DFT results

Within rev-vdW-DF2//r²SCAN+rVV10, the ligand transfer Cl* + HI → I* + HCl, which hands I to a top Cu atom (originally bonded to 3 Cl) on CuCl(110) (1.60 nm² cell) (remark: not checked against measurements; the whole slab distorted, so it may not be the real surface) is found to have an adsorption energy before reaction (negative if bound) of -0.37 eV, an overall reaction energy, separated reactants to separated products of -0.43 eV, a reaction energy before product desorption, relative to the separated reactants of -0.21 eV and a net reaction energy including product desorption, relative to the separated reactants, for the lowest-energy surface form found of -0.54 eV. Within PBEsol, the band of the antisymmetric Hf-N stretch of N bonded to two C and Hf (mixed with the rock of CH3 bonded to C; one mode per cell) at the reacting site after the step Si-H* + Hf(NEtMe)4 → Si-Hf(NEtMe)3* + HNEtMe on (2×1)-reconstructed Si0.5Ge0.5(100) surface with each dimer atom capped by a single H (computational cell 1.2 nm² in area) (remark: not checked against measurements; one random arrangement of the alloy; the product may have lower forms; rough, from few k-points) is found to have an absolute IR intensity A per cell (E ∥ surface, both directions summed) of 2.2 km/mol. A Si–Ge defect pair (SiAl–GeAl) in corundum (Al2O3) (charge +1, spin 1/2, about C1 symmetry, nucleus: O with 3 Al at 1.84 to 1.94 Å and 1 Ge at 2.14 Å, 2.14 Å from the atom with the most spin) was studied in DD-PBE0 on HSE06 geometries (remark: this charge is never the stable one), where its ¹⁷O isotropic hyperfine coupling constant equals -72.5 MHz, its ¹⁷O anisotropic HFCC A_aniso (A∥ = A_iso + 2A_aniso) equals -12.9 MHz, its eQV_zz/h at the ¹⁷O nucleus equals 2.50 MHz and its integrated spin magnetization in the atom's Voronoi volume equals 0.078 electrons. A C atom (in C6H17HfN2O; bonded to 2 H, N and C; one of 2 alike) of the adsorbed product of the step O-Hf(NEtMe)3* + H2O → O-Hf(NEtMe)2(OH)* + HNEtMe (earlier: Hf(NEtMe)4 binds at O-H and loses NEtMe as HNEtMe) on hydroxylated (001) surface of monoclinic ZrO2 with 7.5 bridging OH groups per nm² (coverage = 0.93/nm2) was studied in r²SCAN+rVV10 (remark: the product may have lower forms), where its shortest C–H bond equals 1.09 angstrom, its largest bond length d(C–H) equals 1.10 angstrom, its C–N bond length equals 1.46 angstrom, its C–C bond length equals 1.53 angstrom and its z coordinate relative to the highest non-hydrogen atom of the slab without adsorbate equals 2.7 angstrom. Within PBEsol ΔSCF on HSE06 geometries, a C atom (bonded to 1 H at 1.10 Å and 3 Si at 1.90 to 2.15 Å; 2.2 Å from the defect's centre; 0.9 Å into the amorphous SiO2 from the interface at the Si face (0001) of 4H-SiC) at an O vacancy (charge +1; spin moment 1 μB; 2.0 Å into the amorphous SiO2 from the interface at the Si face (0001) of 4H-SiC) in a stack of nitrided SiO2 layer on the basal faces of 4H-SiC (remark: atoms' shifts narrowly missed their lab check; one small model of the interface; atoms move off their sites; the carrier is trapped on other atoms nearby) is found to have an initial-state contribution to the C 1s core-level shift relative to the same atom without the defect of 0.23 eV and a final-state relaxation contribution to the C 1s BE shift vs. the same atom with no defect of 0.11 eV. Within r²SCAN ΔSCF on HSE06 geometries, an O atom (bonded to 1 Ga at 1.85 Å, 1 Zn at 1.96 Å and 1 In at 2.15 Å; 2.6 Å from the defect's centre; 5.2 Å into the amorphous InGaZnO4 from the interface) at an O vacancy (charge 0; 6.3 Å into the amorphous InGaZnO4 from the interface) in a stack of amorphous HfO2/amorphous InGaZnO4 heterostructure (remark: atoms' shifts narrowly missed their lab check; one small model of the interface; includes a wider rearrangement of the stack) is found to have an O 1s core-level shift relative to the same atom in the defect-free structure of -0.21 eV. B on C's site next to O on C's site in 4H-SiC (P63mc) (4H polytype, charge 0, Cs symmetry) was studied in r²SCAN, where its interatomic distance d_O–Si from the defect O, averaged over 2 adjacent Si atoms equals 1.814 angstrom, its interatomic distance d_B–Si from the defect B, averaged over 4 adjacent Si atoms equals 1.917 angstrom and its total spin moment m_spin equals 1 Bohr magnetons. Within ωB97M-V/SMD//B3LYP-D4, HCl etching of the Sn-O bond of the Sn(OH)3-OIn(OH)2(H2O) cluster (model of an In, Ga, Zn or Sn oxide, e.g. IGZO or ITO) in water (3 extra explicit H2O, [preassociated etchant] = 1 M, via initial coordination of the entering group to the metal) (remark: this method missed its lab check; includes the metal's uptake of water; the metal may hold too few waters; forms with a further bridge, which can be much lower, were left out) is found to have a Gibbs free energy change ΔG on going from the separated reactants to the second TS (Sn–O scission) at 25 °C of -100.7 kJ mol⁻¹ and a Gibbs free energy of the product complex relative to the separated reactants at 25 °C of -113.4 kJ mol⁻¹. Within HISS, In in place of Si near the interface of amorphous SiO2 atop amorphous InGaZnO4 in model 2 (z = 5.7 Å into a-SiO2 (z = 0 at interface 1), bonding neighbors: 4 O) (remark: one site in one model; the same calculation in HSE06 missed its lab check) is found to have a thermodynamic transition level ε(0/-1) relative to the valence band maximum of amorphous InGaZnO4 of 0.90 eV. Within r²SCAN, an O atom (bonded to 1 In and 3 Zn; 3.46 Å from the defect) at an O vacancy (charge 0; the missing O was bonded to 2 In and 2 Zn; nearest metals Zn at 1.5 Å, Zn at 1.6 Å, In at 2.3 Å, In at 2.6 Å and Zn at 2.9 Å) in amorphous InZnO_x (In/Zn = 1/2) (remark: such values missed their lab check; a learned potential made the glass) is found to have an electric quadrupole coupling constant C_Q of the O-17 nucleus of 2.08 MHz and an EFG asymmetry parameter η of 0.25. Within r²SCAN+rVV10, a loss peak (mostly the O-H stretch of weakly hydrogen-bonded OH bonded to Si; the lower in wavenumber of 2 such) in the infrared difference spectrum (after less before, reacting groups only, field normal to the surface, 20 cm-1 line width) of the step O-Hf(C5H5)2Cl* + H2O → O-Hf(C5H5)2(OH)* + HCl (earlier: HfCp2Cl2 binds at O-H and loses Cl as HCl) on OH-terminated α-cristobalite SiO2(101) with 4.9 single Si-OH groups per nm² (computational cell 1.6 nm² in area) (remark: not checked against measurements; the product may have lower forms) is found to have an equivalent single-line IR intensity of the bleach (peak-height basis, per cell) of 100 km/mol. A free-standing (0001) nanofilm (thickness 0.19 nm) of Pd2Si (P-62m) (1 atomic plane thick, symmetric Pd/Si-terminated slab cut 1.75 Å above the underlying Pd/Si layer, at 300 K, I ∥ [11-20]) was studied in r²SCAN (remark: not checked against measurements), where its ballistic Landauer conductance per unit width at μ − EF = +0.1 eV equals 3.81 G₀/nm.